DFT results

According to DFT (r2SCAN), Sc7P3(21-30) in P6_3mc has a surface energy of 1.44 J/m^2.